{"compound": "alpha-Al₂O₃", "space_group": "R-3c", "system": "native oxygen interstitial, charge -1, spin 1/2, about C2 symmetry, nucleus: Al with 6 O at 1.86 to 2.03 Å, 2.48 Å from the atom with the most spin, mean of 2 alike", "method": "DD-PBE0 on HSE06 geometries", "remark": "this charge is never the stable one", "²⁷Al C_Q [MHz]": 5.58, "integrated spin magnetization in the atom's Voronoi volume [electrons]": 0.001}
{"compound": "wurtzite AlN", "system": "oxygen at an interstitial site, charge -1, spin 1/2, about Cs symmetry, nucleus: Al with 1 O at 1.73 Å and 3 N at 1.88 Å, 3.14 Å from the atom with the most spin", "method": "HSE06", "remark": "this charge is never the stable one", "²⁷Al C_Q [MHz]": 11.0, "nuclear quadrupole coupling asymmetry η": 0.24, "integrated spin magnetization in the atom's Voronoi volume [electrons]": 0.000, "N_s↑ − N_s↓ in the atom's PAW sphere [electrons]": -0.001, "site-projected net spin of p character (PAW sphere) [electrons]": -0.001, "atomic d spin population ρ_d (PAW sphere) [electrons]": 0.001}